Q: What does B3LYP-D4/C-PCM give for the second intermediate in the aqueous cleavage of the Si-O bond of Si(OH)2-O in the ring Si(OH)2O(SiH2O)4 (a cluster model of SiO2) by HF with HCl (3 further explicit waters, etchant at 1 mol/L, its parts already together, associative path; at this point: adduct)?
A: The Si-O distance (bond to the leaving group) is 1.897 Å, the Si-F distance (new bond) is 1.691 Å and the angle between the new bond and the bond to the leaving group is 178 degrees.